Computed values

According to DFT-r2SCAN, a Si dangling bond (backed by three N) with added H near the interface of Si3N4 on GaN(1-100) (5.0 Å into the amorphous Si3N4 from interface 2) (remark: one site in one model; a lower structure may be missing; a form with H as a separate proton is probably lower; not checked against measurements) has an E_bind of H (isolated-atom reference, positive = stable against loss of the atom), same charge 0 with and without the atom of 3.77 eV, a binding energy (BE) relative to gas-phase atomic H (E_F − E_VBM = 0 in GaN, positive means bound) of 0.89 eV and an energy released on binding a free H atom with the Fermi level in the middle of the GaN band gap of 2.07 eV. At the HISS level, copper on the indium site with added hydrogen near the interface of a-HfO2 on a-In2O3 (3.2 Å from interface 1 on the amorphous In2O3 side) (remark: one site in one model; includes a wider rearrangement of the stack; its depth differs with its charge; not checked against measurements) shows an E_bind of H (isolated-atom reference, positive = stable against loss of the atom), same charge +3 with and without the atom of 5.08 eV, an E_bind of H (isolated-atom reference, positive = stable against loss of the atom), same charge +2 with and without the atom of 4.72 eV, an E_bind of H (isolated-atom reference, positive = stable against loss of the atom), same charge +1 with and without the atom of 4.44 eV, an E_bind of H (isolated-atom reference, positive = stable against loss of the atom), same charge 0 with and without the atom of 5.44 eV, an energy required to remove the H atom to a free atom, with the Fermi level at midgap of amorphous In2O3 of 4.99 eV and an E_b(H) at E_F = E_C of a-In2O3 (vs. free H atom, E_b > 0 means bound) of 4.02 eV.